Simulation summary

With HSE06 on r2SCAN geometries, we obtain for an O atom (bonded to 1 Ga and 3 Zn; 2.55 Å from the defect) at an O vacancy (charge +2; the missing O was bonded to 1 Ga and 3 Zn; nearest metals Ga at 2.1 Å, Zn at 2.4 Å, Zn at 2.4 Å, Zn at 2.6 Å and Zn at 3.3 Å) in amorphous gallium zinc oxide with an atomic Ga:Zn ratio of 1:2 (remark: such values missed their lab check; a learned potential made the glass; includes a lasting rearrangement of the glass) a ¹⁷O quadrupole coupling constant (C_Q) of -1.35 MHz.